DFT results

- Sc3ZrPt4 in #139: r2SCAN meta-GGA ε2 at 3 eV excluding the intraband (Drude) term 3.0, ε2 at 5 eV excluding the intraband (Drude) term 18
- Ca5Pd2Sb in I4/mcm: r2SCAN meta-GGA ε2 at 0.5 eV excluding the intraband (Drude) term 48, ε2 at 0.75 eV excluding the intraband (Drude) term 34, ε2 at 1 eV excluding the intraband (Drude) term 21, ε2 at 1.25 eV excluding the intraband (Drude) term 13, ε2 at 1.5 eV excluding the intraband (Drude) term 13, ε2 at 2 eV excluding the intraband (Drude) term 9.4
- HfAgGa in #187: r2SCAN meta-GGA ε2 at 3 eV excluding the intraband (Drude) term 14, ε2 at 5 eV excluding the intraband (Drude) term 9.9
- Zr2PdCu3In2 in P-4m2: r2SCAN meta-GGA ε2 at 3 eV excluding the intraband (Drude) term 13, ε2 at 5 eV excluding the intraband (Drude) term 15
- RbTh2Se6 in Immm: r²SCAN+rVV10 ε2 at 0.5 eV excluding the intraband (Drude) term 0.00, ε2 at 0.75 eV excluding the intraband (Drude) term 0.00, ε2 at 1 eV excluding the intraband (Drude) term 0.00, ε2 at 1.25 eV excluding the intraband (Drude) term 0.00, ε2 at 1.5 eV excluding the intraband (Drude) term 0.25, ε2 at 2 eV excluding the intraband (Drude) term 1.4
- ScTiGa2 in #123: r2SCAN meta-GGA ε2 at 0.5 eV excluding the intraband (Drude) term 30, ε2 at 0.75 eV excluding the intraband (Drude) term 29, ε2 at 1 eV excluding the intraband (Drude) term 21, ε2 at 1.25 eV excluding the intraband (Drude) term 18, ε2 at 1.5 eV excluding the intraband (Drude) term 15, ε2 at 2 eV excluding the intraband (Drude) term 19
- Sc in #194: r2SCAN meta-GGA ε2 at 3 eV excluding the intraband (Drude) term 9.7, ε2 at 5 eV excluding the intraband (Drude) term 2.8
- MnRh3Ga4 in #123: r2SCAN meta-GGA ε2 at 0.5 eV excluding the intraband (Drude) term 46, ε2 at 0.75 eV excluding the intraband (Drude) term 36, ε2 at 1 eV excluding the intraband (Drude) term 40, ε2 at 1.25 eV excluding the intraband (Drude) term 26, ε2 at 1.5 eV excluding the intraband (Drude) term 22, ε2 at 2 eV excluding the intraband (Drude) term 16
- Sc12Pt6Bi in Im-3: r2SCAN meta-GGA ε2 at 3 eV excluding the intraband (Drude) term 12, ε2 at 5 eV excluding the intraband (Drude) term 9.1
- La3Rh2Ir7 in R-3m: r2SCAN meta-GGA ε2 at 3 eV excluding the intraband (Drude) term 18, ε2 at 5 eV excluding the intraband (Drude) term 8.9
- Mg5ZnGa in #123: r2SCAN meta-GGA ε2 at 0.5 eV excluding the intraband (Drude) term 76, ε2 at 0.75 eV excluding the intraband (Drude) term 39, ε2 at 1 eV excluding the intraband (Drude) term 26, ε2 at 1.25 eV excluding the intraband (Drude) term 36, ε2 at 1.5 eV excluding the intraband (Drude) term 34, ε2 at 2 eV excluding the intraband (Drude) term 17
- Fe2AlGe in #221: r2SCAN meta-GGA ε2 at 0.5 eV excluding the intraband (Drude) term 47, ε2 at 0.75 eV excluding the intraband (Drude) term 31, ε2 at 1 eV excluding the intraband (Drude) term 26, ε2 at 1.25 eV excluding the intraband (Drude) term 25, ε2 at 1.5 eV excluding the intraband (Drude) term 24, ε2 at 2 eV excluding the intraband (Drude) term 20